crystal; symmetry; method; mean interband ε2 from 800 to 2500 nm
Ta4InGeC2; P-6m2; DFT (r2SCAN); 37
Nb4SnB2As; P-6m2; DFT (r2SCAN); 28
GePtSc; P-62m, no. 189; DFT (r2SCAN); 16
Al6AuLa; P4/mmm, no. 123; DFT (r2SCAN); 41
AlSi3Y4; Pmm2, no. 25; DFT (r2SCAN); 18
C2HfSn2Ti3; P3m1, no. 156; DFT (r2SCAN); 25
AsZr2; Pnma, no. 62; DFT (r2SCAN); 36
BPt3Sm; P4mm, no. 99; DFT (r2SCAN); 29
Y2ScZnC; P4/mmm; DFT (r2SCAN); 18
IrSe2 (iridium diselenide); C2/m, no. 12; DFT (r2SCAN); 15
Cu7Pd3; C2/m, no. 12; DFT (r2SCAN); 29
BiSb2SeY4; P2/m, no. 10; r2SCAN+rVV10; 3.1